Simulation summary

[GGA-PBEsol] ZrCo2Si2 in I4/mmm: bulk modulus B0 = 201 GPa
[r2SCAN+rVV10] Cu15Mg8Ge8MoTe32 in I-4, (101) surface: E_surf = 0.54 J m-2